Computed values

At the PET-MAD-S 1.6 (machine-learned potential) level, ZrTaWSi6 (P2) (+0.75% axial strain in the [010] direction) shows an energy difference ΔE with respect to the unstrained lattice of 0.831 meV per atom and a σ_uniaxial (tensile > 0) of 2.472 GPa. At the MACE-MPA-0 (machine-learned potential) level, Cs2AuAlI6 (P4/mmm) shows an elastic constant C44 of 5.68 GPa, a polycrystalline Poisson's ratio ν (Hill average) of 0.304, a speed of sound (longitudinal, polycrystalline) of 2.434 km/s, a vt (polycrystal) of 1.292 km/s and a Debye temperature ΘD from the average sound velocity of 124.1 K. At the SCAN level, Ti3O5 (C2/m) (biaxial ε∥ = +0.5%, (100) plane) shows an electronic density of states near the Fermi level (within about 0.4 eV) of 0.392 states/eV per atom. According to DFT (PBE), InBAsSb (Pm) has an electronic density of states near the Fermi level (within about 0.2 eV) of 0.329 states/eV per atom.